Computed values

crystal, case, theory, result
monocation [Fe(C₂H₃O₂)(OH)(H₂O)₄]⁺ in water solution, "octahedral, sextet, ligand bound by 1 carboxyl O; ligand, in any protonation state: acetate", ωB97M-V/SMD//B3LYP-D4 with no outer waters, Wiberg index of the iron–carboxyl oxygen bond 0.26; Wiberg index W_Fe–OH 0.65; lowest Wiberg index between iron and an aqua ligand 0.19; largest Fe–water Wiberg bond order 0.24
[Fe(C₂F₃O₂)(H₂O)₅]²⁺(aq), "octahedral, sextet, ligand bound by 1 carboxyl O; ligand, in any protonation state: trifluoroacetate", ωB97M-V/SMD//B3LYP-D4 with no outer waters, Wiberg index of the iron–carboxyl oxygen bond 0.36; lowest Wiberg index between iron and an aqua ligand 0.23; largest Fe–water Wiberg bond order 0.27